Computed values

ωB97M-V/SMD//B3LYP-D4 with 12 explicit outer waters gives [Ba(NO$_{3}$)(H$_{2}$O)$_{8}$]⁺(aq) = [Ba(NO$_{3}$)(OH)(H$_{2}$O)$_{7}$](aq) + H⁺(aq) (ligand, in any protonation state: nitrate) (remark: this method missed its lab check; the method's mean absolute error on like measurements is 1.6 log units) a pK_a at 25 °C of 17.9 and a Δ$_{r}$G⦵(25 °C) of 102.1 kJ/mol. ωB97M-V/SMD//B3LYP-D4 with 12 explicit outer waters gives [Pb(CH$_{2}$N$_{5}$)(H$_{2}$O)$_{4}$]⁺(aq) = [Pb(CH$_{2}$N$_{5}$)(OH)(H$_{2}$O)$_{3}$](aq) + H⁺(aq) (ligand, in any protonation state: 5-aminotetrazolate) (remark: this method missed its lab check; the method's mean absolute error on like measurements is 1.6 log units) a pK_a at 25 °C of 7.6 and a Δ$_{r}$G⦵(25 °C) of 43.2 kJ/mol. LC-ωPBE-D3(BJ)/SMD//B3LYP-D4 with no outer waters and a literature proton hydration energy predicts that [TaO(C$_{2}$H$_{4}$NO$_{2}$)(OH)$_{3}$]⁻ + H$_{2}$O = [TaO(C$_{2}$H$_{4}$NO$_{2}$)(OH)$_{4}$]²⁻ + H⁺ (aqueous) (ligand, in any protonation state: glycinate) (remark: the same calculation in ωB97M-V/SMD missed its lab check; the method's mean absolute error on like measurements is 4.1 log units) has a pK_a at 25 °C of 18.5. LC-ωPBE-D3(BJ)/SMD//B3LYP-D4 with no outer waters and a literature proton hydration energy gives the conversion of [Sn(C$_{6}$H$_{4}$O$_{2}$)(H$_{2}$O)$_{2}$] to [Sn(C$_{6}$H$_{4}$O$_{2}$)(OH)]⁻ in water by H⁺ dissociation coupled with H$_{2}$O elimination (ligand, in any protonation state: catecholate) (remark: the same calculation in ωB97M-V/SMD missed its lab check; the method's mean absolute error on like measurements is 4.1 log units) a pK_a at 25 °C of 6.2. ωB97M-V/SMD//B3LYP-D4 with 12 explicit outer waters plus a DLPNO-CCSD(T) correction found without them gives [Ta(C$_{4}$H$_{3}$O$_{6}$)(OH)$_{3}$]⁻ + H$_{2}$O = [Ta(C$_{4}$H$_{3}$O$_{6}$)(OH)$_{4}$]²⁻ + H⁺ (aqueous) (ligand, in any protonation state: L-tartrate) (remark: the same calculation in ωB97M-V/SMD missed its lab check; the method's mean absolute error on like measurements is 1.9 log units) a pK_a at 25 °C of 9.1. ωB97M-V/SMD//B3LYP-D4 with 12 explicit outer waters predicts that the acid dissociation [Au(C$_{3}$H$_{3}$O$_{4}$)(H$_{2}$O)] ⇌ [Au(C$_{3}$H$_{3}$O$_{4}$)(OH)]⁻ + H⁺ in water (ligand, in any protonation state: malonate) (remark: this method missed its lab check; the method's mean absolute error on like measurements is 1.6 log units) has a pK_a at 25 °C of 5.7 and a Δ$_{r}$G⦵(25 °C) of 32.6 kJ/mol. LC-ωPBE-D3(BJ)/SMD//B3LYP-D4 with no outer waters and a literature proton hydration energy gives the reaction [La(C$_{2}$H$_{4}$NO$_{2}$)(H$_{2}$O)$_{8}$]²⁺ ⇌ [La(C$_{2}$H$_{4}$NO$_{2}$)(OH)(H$_{2}$O)$_{7}$]⁺ + H⁺ in aqueous solution (ligand, in any protonation state: glycinate) (remark: the same calculation in ωB97M-V/SMD missed its lab check; the method's mean absolute error on like measurements is 4.1 log units) a pK_a at 25 °C of 14.1. ωB97M-V/SMD//B3LYP-D4 with no outer waters and a literature proton hydration energy predicts that the aqueous equilibrium [Co(SO4)(H2O)5]⁺ ⇌ [Co(SO4)(OH)(H2O)4] + H⁺ (ligand, in any protonation state: sulfate) (remark: this method missed its lab check; the method's mean absolute error on like measurements is 4.1 log units) has a pK_a at 25 °C of -2.7 and a Δ$_{r}$G⦵(25 °C) of -15.4 kJ/mol. ωB97M-V/SMD//B3LYP-D4 with 12 explicit outer waters predicts that the loss of H⁺ and 2 H$_{2}$O from [Ba(C$_{6}$H$_{5}$O$_{2}$)(H$_{2}$O)$_{8}$]⁺ in water to give [Ba(C$_{6}$H$_{4}$O$_{2}$)(H$_{2}$O)$_{6}$] (ligand, in any protonation state: catecholate) (remark: this method missed its lab check; the method's mean absolute error on like measurements is 1.6 log units) has a pK_a at 25 °C of 12.3 and a Δ$_{r}$G⦵(25 °C) of 70.0 kJ/mol. PBE0-D3(BJ)/SMD//B3LYP-D4 with no outer waters and a literature proton hydration energy predicts that the loss of H⁺ and 2 H$_{2}$O from [Pb(HSO$_{4}$)(H$_{2}$O)$_{5}$]⁺ in water to give [Pb(SO$_{4}$)(H$_{2}$O)$_{3}$] (ligand, in any protonation state: sulfate) (remark: the same calculation in ωB97M-V/SMD missed its lab check; the method's mean absolute error on like measurements is 4.1 log units) has a pK_a at 25 °C of -2.4. ωB97M-V/C-PCM//B3LYP-D4 with no outer waters and a literature proton hydration energy gives the aqueous equilibrium [Ca(C6H5O7)(H2O)5]⁻ ⇌ [Ca(C6H5O7)(OH)(H2O)3]²⁻ + H2O + H⁺ (ligand, in any protonation state: citrate) (remark: the same calculation in ωB97M-V/SMD missed its lab check) a pK_a at 25 °C of 16.9. PBE0-D3(BJ)/SMD//B3LYP-D4 with no outer waters and a literature proton hydration energy predicts that [RhCl(H₂O)₅]2+ = [RhCl(OH)(H₂O)₄]+ + H+ (aqueous) (remark: the same calculation in ωB97M-V/SMD missed its lab check; the method's mean absolute error on like measurements is 4.1 log units) has a pK_a at 25 °C of -0.2.